{"compound": "amorphous Y0.9Be0.1O1.45/GaN", "method": "r2SCAN with hybrid band edges", "remark": "a learned potential made the glass; this method failed a lab check: barrier for electrons", "conduction band offset (CBO, Y0.9Be0.1O1.45 minus GaN) [eV]": 1.273}
{"compound": "AlGaSb2 (110) with a La overlayer", "method": "r2SCAN with HSE06 band edges", "remark": "this method failed a lab check: a barrier's change between two contacts on one III–V crystal; this method failed a lab check: a barrier's change between two nitrides or other such compounds on Si or Ge", "E_c − E_F at the interface [eV]": 0.14, "E_F − E_v at the interface [eV]": 0.71}
{"compound": "MoP (0001) on a ZnSe (110) substrate", "method": "r2SCAN+rVV10 with HSE06 band edges", "remark": "this method failed a lab check: a barrier's change between two metals on one substrate", "E_c − E_F at the interface [eV]": 0.51, "E_F − E_v at the interface [eV]": 1.83}
{"compound": "CdTe (001) with an Os overlayer", "method": "r2SCAN with HSE06 band edges", "remark": "this method failed a lab check: a barrier's change between two contacts on one III–V crystal; this method failed a lab check: a barrier's change between two nitrides or other such compounds on Si or Ge", "E_c − E_F at the interface [eV]": 0.53, "E_F − E_v at the interface [eV]": 0.72}
{"compound": "Cr (110) on top of Hf-terminated orthorhombic perovskite-structured SrHfO3 (010)", "method": "r2SCAN+rVV10 with HSE06 band edges", "E_c − E_F at the interface [eV]": 1.90}
{"compound": "W (110) on top of ilmenite-structured ZnTiO3 (0001)", "method": "r2SCAN+rVV10 with HSE06 band edges", "E_c − E_F at the interface [eV]": 1.08}
{"compound": "AlGaAs2 (110) with a V2Ga5 overlayer", "method": "r2SCAN with HSE06 band edges", "remark": "this method failed its lab check", "E_c − E_F at the interface [eV]": 0.96, "E_F − E_v at the interface [eV]": 0.78}
{"compound": "O-terminated diamond (111) with a NiSb2 overlayer", "method": "r2SCAN with HSE06 band edges", "remark": "this method failed its lab check", "E_c − E_F at the interface [eV]": 4.26, "E_F − E_v at the interface [eV]": 1.03}
{"compound": "CaAu5 on 3C-SiC(110)", "method": "r2SCAN with HSE06 band edges", "remark": "this method failed its lab check", "E_c − E_F at the interface [eV]": 0.52, "E_F − E_v at the interface [eV]": 1.71}
{"compound": "CdTe (001) with a CrGe overlayer", "method": "r2SCAN with HSE06 band edges", "remark": "this method failed a lab check: a barrier's change between two contacts on one III–V crystal; this method failed a lab check: a barrier's change between two nitrides or other such compounds on Si or Ge", "E_c − E_F at the interface [eV]": 0.29, "E_F − E_v at the interface [eV]": 0.95}
{"compound": "PdSi on Si(001), with segregated Ag", "method": "r2SCAN with HSE06 band edges", "remark": "this method failed its lab check", "E_c − E_F at the interface [eV]": 0.59, "E_F − E_v at the interface [eV]": 0.53}
{"compound": "VNi3 (112) on a TbPO4 (110) substrate", "method": "r2SCAN+rVV10 with HSE06 band edges", "remark": "this method failed a lab check: a barrier's change between two metals on one substrate; 4f levels left out", "E_c − E_F at the interface [eV]": 3.11, "E_F − E_v at the interface [eV]": 4.80}
{"compound": "ZnTe (001) with a HfGe2 overlayer", "method": "r2SCAN with HSE06 band edges", "remark": "this method failed a lab check: a barrier's change between two contacts on one III–V crystal; this method failed a lab check: a barrier's change between two nitrides or other such compounds on Si or Ge", "E_c − E_F at the interface [eV]": 0.90, "E_F − E_v at the interface [eV]": 1.06}
{"compound": "Au(001) on Al2O3(100) (β-gallia structure)", "method": "r2SCAN+rVV10 with HSE06 band edges", "E_c − E_F at the interface [eV]": 3.37, "measured": "Au on Al2O3 (amorphous): Schottky barrier for electrons 4.1 eV (ALD film on (100) Si, not crystallized, internal photoemission)"}
{"compound": "Si(001)/Sc3Si5(11-20) heterointerface with Sn atoms occupying Si sites", "system": "1.12·10¹⁴ at./cm²", "method": "r2SCAN meta-GGA", "remark": "an idealized interface; this method failed its lab check", "electron injection barrier at the contact [eV]": 0.12, "Φ_Bp [eV]": 0.65}
{"compound": "Ni (111) on top of Pb-terminated tetragonal perovskite-structured PbTiO3 (100)", "method": "r2SCAN+rVV10 with HSE06 band edges", "E_c − E_F at the interface [eV]": 1.24}
{"compound": "amorphous CaO/Si3Ge", "method": "r2SCAN with hybrid band edges", "remark": "a learned potential made the glass; this method failed its lab check", "conduction band offset (CBO, CaO minus Si3Ge) [eV]": 1.379, "valence band offset (VBO, barrier for holes from Si3Ge into CaO) [eV]": 2.473}
{"compound": "Sc2C (0001) on a WSe2 (0001) substrate", "method": "r2SCAN+rVV10 with HSE06 band edges", "remark": "this method failed a lab check: a barrier's change between two metals on one substrate", "E_c − E_F at the interface [eV]": 0.48, "E_F − E_v at the interface [eV]": 0.94}
{"compound": "Ge (110) with a Ni3Sn4 overlayer", "method": "r2SCAN with HSE06 band edges", "remark": "this method failed its lab check", "E_c − E_F at the interface [eV]": 0.66, "E_F − E_v at the interface [eV]": -0.01}
{"compound": "Si (001) with a Sc3Si5 overlayer, with Hf segregated at the interface", "method": "r2SCAN with HSE06 band edges", "remark": "this method failed its lab check", "E_c − E_F at the interface [eV]": 0.06, "E_F − E_v at the interface [eV]": 1.06}
{"compound": "R-3m LiPb(10-11) on Pnma YCuS2(100)", "method": "r2SCAN+rVV10 with HSE06 band edges", "remark": "this method failed a lab check: a barrier's change between two metals on one substrate", "E_c − E_F at the interface [eV]": 0.24, "E_F − E_v at the interface [eV]": 2.41}
{"compound": "Ti2AlN (10-10) on an YPO4 (100) substrate", "method": "r2SCAN+rVV10 with HSE06 band edges", "remark": "this method failed a lab check: a barrier's change between two metals on one substrate", "E_c − E_F at the interface [eV]": 2.79, "E_F − E_v at the interface [eV]": 5.08}
{"compound": "amorphous Dy0.8Be0.2O1.4/4H-SiC", "method": "r2SCAN with hybrid band edges", "remark": "a learned potential made the glass; this method failed a lab check: barrier for electrons; 4f levels left out", "conduction band offset (CBO, Dy0.8Be0.2O1.4 minus 4H-SiC) [eV]": 0.32}
{"compound": "ZnO (000-1) with a ZrBi overlayer", "method": "r2SCAN with HSE06 band edges", "remark": "this method failed its lab check", "E_c − E_F at the interface [eV]": -0.30, "E_F − E_v at the interface [eV]": 2.80}
{"compound": "R-3m Pt3Te4(0001) on P21/c HfO2(10-1)", "method": "r2SCAN+rVV10 with HSE06 band edges", "remark": "this method failed a lab check: a barrier's change between two metals on one substrate", "E_c − E_F at the interface [eV]": 3.20, "E_F − E_v at the interface [eV]": 2.46}
{"compound": "Al(001) contact on As-terminated GaAs(001) with Ga replaced by Mg at the interface", "system": "1.56·10¹⁴ at./cm²", "method": "r2SCAN meta-GGA", "remark": "the Fermi level reaches a band edge; an idealized interface; this method failed its lab check on Si and Ge", "electron injection barrier at the contact [eV]": 0.94, "Φ_Bp [eV]": 0.02}
{"compound": "P63/mmc NiSb(10-11) on P63/mmc WS2(0001)", "method": "r2SCAN+rVV10 with HSE06 band edges", "remark": "this method failed a lab check: a barrier's change between two metals on one substrate", "E_c − E_F at the interface [eV]": 0.71, "E_F − E_v at the interface [eV]": 0.79}
{"compound": "Bi (0001) on top of HfO2 (001) (tetragonal zirconia type)", "method": "r2SCAN+rVV10 with HSE06 band edges", "E_c − E_F at the interface [eV]": 1.88}
{"compound": "AlGaN2 (10-10) with an YZn12 overlayer", "method": "r2SCAN with HSE06 band edges", "remark": "this method failed its lab check", "E_c − E_F at the interface [eV]": 1.98, "E_F − E_v at the interface [eV]": 2.20}
{"compound": "ErPt3 on AlN(0001)", "method": "r2SCAN with HSE06 band edges", "remark": "this method failed its lab check; 4f levels left out", "E_c − E_F at the interface [eV]": 3.13, "E_F − E_v at the interface [eV]": 2.48}
{"compound": "Ga2AsP (001) with a Sc3RuC4 overlayer", "method": "r2SCAN with HSE06 band edges", "remark": "this method failed its lab check", "E_c − E_F at the interface [eV]": 0.76, "E_F − E_v at the interface [eV]": 1.04}
{"compound": "TaCr2 on InGaAs2(001)", "method": "r2SCAN with HSE06 band edges", "remark": "this method failed its lab check", "E_c − E_F at the interface [eV]": -0.02, "E_F − E_v at the interface [eV]": 0.54}